First-principles data

rev-vdW-DF2 gives Rh(CH3NC(CH3)NCH2)(CO)2 on Rh(111) (remark: this method missed its lab check; a bond is so stretched that an adsorbate may be little more than its pieces; a ligand is bound by another atom than usual) a formation energy (against Rh(s), CH4(g), NH3(g), H2O(g) and H2(g)) of 5.84 eV. HSE06 gives interstitial H in the near-interface region of a pseudomorphic Al0.25Ga0.75N/GaN(0001) heterostructure (2.7 Å into the GaN from interface 1, the Ga face, (0001), of GaN against Al0.25Ga0.75N, bonded to 1 Ga + 1 N at charge +1, bonded to 3 Ga at charge -1, Fermi level at the VBM of GaN, against H2 molecules) (remark: one site in one model; not checked against measurements) a formation energy (charge +1) of -0.68 eV, a formation energy (charge 0) of 3.02 eV and a formation energy (charge -1) of 5.03 eV. HSE06 (relaxed in HSE06) gives substitutional F on the O site in amorphous In-Ga-O (In:Ga = 2:1) (at an O site with original bond lengths of 1.86 and 1.94 Å (Ga–O) and 2.26 Å (In–O), E_F at the CBM, relative to ½F2 and ½O2) (remark: a learned potential made the glass; not checked against measurements; one site in one model) a formation energy (charge +1) of -0.89 eV. HSE06 gives one added water molecule (whole or as two hydroxyls) in amorphous In-Ga-Zn oxide (In:Ga:Zn = 1:1:4) (at a site beside a void where it rests at charge 0 as two hydroxyls, with O bonded to Zn at 1.97 Å, Zn at 1.98 Å, Zn at 2.00 Å, and O bonded to Zn at 1.88 Å, Zn at 2.10 Å, Ga at 2.14 Å, Fermi level at the conduction band minimum, against water vapour) (remark: a learned potential made the glass; not checked against measurements, and a related check on crystals missed; without dispersion; one site in one model) a formation energy (charge 0) of -1.33 eV. r²SCAN gives substitutional N at the O site in a-InGaZnO with In:Ga:Zn = 2:3:1 (relative to half a molecule each of N2 and O2, electron chemical potential at the CBM, O site with original nearest neighbours Ga at 1.94, 2.06 Å and In at 2.23, 2.37 Å) (remark: a learned potential made the glass; not checked against measurements, and a related check on crystals missed; one site in one model) a formation energy (charge +1) of 4.93 eV and a formation energy (charge -1) of 3.71 eV. optB88-vdW//rev-vdW-DF2 gives CH3C(CH)N/Cu(111) (remark: the same calculation in rev-vdW-DF2 missed its lab check) a formation energy (against CH4(g), NH3(g) and H2(g)) of 4.45 eV. RPBE//rev-vdW-DF2 predicts that CH2/Ni(111) (remark: the same calculation in rev-vdW-DF2 missed its lab check) has a formation energy (against CH4(g) and H2(g)) of 1.38 eV. DD-PBE0 predicts that substitutional F on the O site in amorphous In-Zn-O (In:Zn = 2:1) (O site originally coordinated by Zn (1.90 Å) and two In (2.05, 2.08 Å), E_F at the CBM, referenced to ½F2 and ½O2) (remark: a learned potential made the glass; not checked against measurements; one site in one model) has a formation energy (charge +1) of -1.16 eV.